| Crystal | Symmetry | System | Functional | Remark | Result |
|---|---|---|---|---|---|
| amorphous InGaZnO_x (In/Ga/Zn molar ratio 5/1/3) | - | O atom (bonded to 1 Ga and 2 Zn; 3.19 Å from the defect) at interstitial H (charge +1; as a hydroxyl; nearest metals Ga at 2.4 Å, Zn at 2.5 Å, Zn at 2.6 Å, Zn at 3.1 Å and Ga at 3.2 Å) | DFT-r2SCAN | such values missed their lab check; a learned potential made the glass; includes a lasting rearrangement of the glass | ¹⁷O NMR quadrupolar coupling parameter C_Q 4.84 MHz; asymmetry η_Q of the quadrupole coupling tensor 0.58 |
| a-InGaZnO4 (cooling rate 270 K/ps) | - | Zn atom (bonded to 4 O; 1.85 Å from the defect) at an O vacancy (charge +2; the missing O was bonded to 1 In and 2 Zn; nearest metals Zn at 1.9 Å, Zn at 2.3 Å, In at 2.4 Å, Zn at 3.3 Å and In at 3.3 Å) | HSE06 on r2SCAN geometries | such values missed their lab check; a learned potential made the glass | QCC C_Q for Zn-67 34.5 MHz |
| hexafluoroacetylacetone (enol) adsorbed on hydroxylated monoclinic HfO2(-111), with 2.3 terminal OH and 2.3 bridging OH per nm² | - | coverage 0.76 per nm², reacted: split into C5HO2F6 (on Hf) and H (on O), 1 O-H bond opened | r2SCAN+rVV10 | not checked against measurements; other products may be lower | energy of reactive adsorption from the gas phase, negative for exothermic adsorption -2.26 eV |
| the reaction SiH4* → SiH3* + H* on Ru(0001) precovered with 7.9 O per nm² | - | 1.02 nm² cell | r2SCAN+rVV10//rev-vdW-DF2 | the same calculation in rev-vdW-DF2 missed its lab check on clean surfaces' barriers; it may split as it lands; the top lies below the separated reactants or products | activation barrier relative to the adsorbed reactant 0.02 eV |
| amorphous In-Ga-Zn oxide (In:Ga:Zn = 3:1:1) | - | In atom (bonded to 5 O at 2.05 to 2.19 Å), defect-free, quenched sample 4 | r2SCAN with semicore states | such values missed their lab check, which had only other elements; a learned potential made the glass | ¹¹⁵In nuclear quadrupole coupling constant (C_Q) 363 MHz |
| Mn_Se point defect in suspended monolayer 2H-WSe2 | - | - | rev-vdW-DF2 | a lower bound, as the guest's own compounds aren't counted; not checked against measurements | neutral defect formation energy under W-rich conditions, with μ_Mn referenced to α-Mn 2.66 eV; neutral defect formation energy under Se-rich conditions, with μ_Mn referenced to α-Mn 3.41 eV |
| Ge substituting for one Si atom in the outermost atomic layer of Si-terminated ZrSi2(021) | - | axes c < a < b | RPBE on rescaled rev-vdW-DF2 geometries | the same calculation in rev-vdW-DF2 missed its lab check on pure metals | E_f(Ge_Si) with respect to solid Ge and Si -0.27 eV; segregation energy E_seg with respect to the same type of site at a depth of 5.6 Å (negative if this site is favoured) -0.49 eV |
| diamond cubic Si | Fd-3m | interstitial Hf, charge +2, spin 1, about C3v symmetry, nucleus: Hf with 10 Si at 2.52 to 2.85 Å, part of the defect and with the most spin | r2SCAN on HSE06 geometries | the ground state is unsure | atomic spin population (Voronoi partitioning) 0.541 electrons |